{"compound": "Si(100)-(2×1), with one Cl on each dimer atom", "system": "reaction aniline → NHPh* + H* (by N-H scission, opening one of the surface's Si-Si bonds), 1.18 nm² cell, gas at 10 Pa", "method": "transition-state theory on rev-vdW-DF2//r²SCAN+rVV10", "remark": "this method missed its lab check on sticking probabilities; with estimated vibrations", "common logarithm of the forward reaction rate coefficient (per second, from the adsorbed state) at 250 °C": -2.4}
{"compound": "α-cristobalite SiO2(101) with 4.9 single silanols per nm²", "system": "etch step (*O)2(*S)SiF + H2O(g) → (*O)2SiF(OH) + *SH (H2O breaking the Si-S back bond; S in place of one of the site's O neighbours), 1.63 nm² cell", "method": "HSE06-D3(BJ)//r²SCAN+rVV10 with a ωB97M-V cluster correction", "remark": "not checked against measurements", "adsorption energy ΔE_ads of the unreacted species (more negative = more strongly bound) [eV]": -0.59, "reaction energy from separated reactants to product [eV]": 0.31}
{"compound": "milotaite (PdSbSe)", "system": "DFT-r2SCAN optimised crystal structure", "method": "LAK + Boltzmann transport with a constant mean free path", "remark": "the same calculation in r2SCAN missed its lab check; the mean Hall coefficient's sign depends on the scattering that is assumed", "ordinary RH (295 K, B → 0) [×10⁻¹⁰ m³/C]": 5.82}
{"compound": "vitreous Hf2Si2O5N2", "system": "reaction Si-N + HF → Si-F + H-N of one molecule with one Si-N bond, for one typical Si–N bond of length 1.7 Å, Si bound to 2 O and 2 N, departing N bound to 3 Si, Si–N–Si angles of 122° and 123° to this bond", "method": "transition-state theory on r²SCAN+rVV10", "remark": "not checked against measurements; a learned potential made the glass; other bonds change too; includes the molecule's move from another atom, where it may react more easily; the attacked bond doesn't fully break; a higher saddle may lie on the way; no tunnelling or back reaction", "pre-exponential factor including the ZPE term at 25 °C (log10 of the value in s⁻¹)": 12.7, "pre-exponential factor including the ZPE term at 400 °C (log10 of the value in s⁻¹)": 12.2, "pre-exponential factor including the ZPE term at 900 °C (log10 of the value in s⁻¹)": 12.0}
{"compound": "the gas-phase dissociative ionization e⁻ + Ti(CF3)(OMe)3 → Ti(OMe)3⁺ + CF3 + 2 e⁻", "method": "r²SCAN-D4//ωB97X-D3(BJ)", "remark": "not checked against measurements", "0 K thermochemical threshold energy [eV]": 9.06}
{"compound": "complex formation equilibrium C2H6O2 + [Cu(H2O)6]²⁺ ⇌ [Cu(C2H6O2)(H2O)5]²⁺ + H2O in aqueous medium", "system": "ligand, in any protonation state: ethylene glycol", "method": "LC-ωPBE-D3(BJ)/SMD//B3LYP-D4 with no outer waters", "remark": "the same calculation in ωB97M-V/SMD missed its lab check; the method's mean absolute error on like measurements is 8.8 log units", "log stability constant (log₁₀ K) at 25 °C": 0.3}
{"compound": "Si(001)/Si2N2O interface", "system": "Si dangling bond (backed by three Si, a centre of the Pb family) near the interface, 0.8 Å into the Si from interface 1, total charge 0, reaction: Si-H + HF → Si-F + H2", "method": "HSE06", "remark": "one path at one site in one model; an end point may not be fully relaxed; more than one step, with one saddle converged; not checked against measurements", "reverse energy barrier [eV]": 1.26}
{"compound": "reaction MoOCl3(g) + SiHCl3(g) → MoO(SiCl3)Cl2(g) + HCl(g)", "method": "transition-state theory with Eckart tunneling on PW6B95-D3(BJ)//ωB97X-D3(BJ)", "remark": "not checked against measurements", "decadic logarithm of the reaction rate constant in cm³ per molecule per second at 100 °C in the high-pressure limit": -31.9, "decadic logarithm of the reaction rate constant in cm³ per molecule per second at 200 °C in the high-pressure limit": -28.4, "decadic logarithm of the reaction rate constant in cm³ per molecule per second at 300 °C in the high-pressure limit": -26.1, "decadic logarithm of the reaction rate constant in cm³ per molecule per second at 400 °C in the high-pressure limit": -24.4}